Computed values

FeCl2 (#166), nanosheet, 2-layer slab by GGA-PBE → net spin moment 1.3 μB/atom
matlockite-type BaFCl (#129), oxygen at the fluorine position, with 12.5% oxygen by mBJ → total spin moment m_s of the cell 1 μ_B, largest atomic spin magnetic moment 0.748 μ_B
TiAlO3 (#161) by MACE-MPA-0 (machine-learned potential) → average volume per atom 10 Å^3/atom
CoZnTe2 (P-3m1), (10-10) surface, 3.6 Å film by GGA-PBEsol → calculated band gap 0.0 eV